Calculated properties

α-cristobalite SiO<sub>2</sub>(101) with a single-silanol density of 4.9 nm⁻², reaction O-AlMeCl* + H2O2 → O-AlCl(OMe)* + H2O (oxidant's insertion; following O-H* + AlMe2Cl → O-AlMeCl* + CH4; the grafted Al is bonded to one O and one OH of the surface), computational cell spanning 1.63 nm^2; RPBE//r2SCAN+rVV10 (remark: not checked against measurements; a higher saddle may lie on the way); E<sub>a</sub> (from the adsorbed state) 1.20 eV; transition-state energy relative to the separated reactants 0.79 eV; transition-state energy relative to the adsorbed products 4.45 eV
Si(111) covered by 1 ML H (one per top Si atom), etch step (*Si)GeBr3 + Br(g) → *Si• + GeBr4(g) (Br• breaking the last Ge-Si back bond, from the Ge side), in-plane supercell area: 1.15 nm2; rev-vdW-DF2//r2SCAN+rVV10 (remark: r2SCAN+rVV10 missed its lab check on barriers; a barrierless path may exist; semilocal DFT tends to lower or remove radicals' barriers); intrinsic activation energy (relative to the adsorbed reactant) 0.36 eV; E<sub>TS</sub> − E<sub>products</sub>(ads) 0.71 eV
Ge(111) covered by 1 ML F (one per top Ge atom), etch step Br2(g) → Br (on a further Ge) + Br (on the site's own Ge), with the surface's Ge-Ge and Ge-Ge (the named bond) parted (the first reaction of Br2 near the Ge-Ge back bond of (*Ge)2GeF2; once the site has reacted with 1 F2), in-plane supercell area: 1.25 nm2; RPBE//r2SCAN+rVV10 (remark: r2SCAN+rVV10 missed its lab check on barriers; an adsorbed atom starts beneath the surface; another bond may react more easily); intrinsic activation energy (relative to the adsorbed reactant) 1.12 eV; transition-state energy relative to the separated reactants 1.38 eV; backward reaction barrier 1.71 eV; overall barrier (largest rise from any state to a later one) 1.38 eV
β-Si<sub>3</sub>N<sub>4</sub>(0001) with surface group densities of 6.0 nm⁻² for OH and 6.0 nm⁻² for NH, etch step (*N)SiF3 + HCl(g) → *NH + SiClF3(g) (HCl breaking the last Si-N back bond; once the site has reacted with 2 HF), lateral cell size: 1.50 nm²; RPBE//r2SCAN+rVV10 (remark: r2SCAN+rVV10 missed its lab check on barriers; a higher saddle may lie on the way; a proton is already shared or passed in the adsorbed state; other bonds change too; the reference surface relaxed to a lower form; the surface is metastable, as it has a lower form); energy barrier from the adsorbed reactants to the transition state 1.40 eV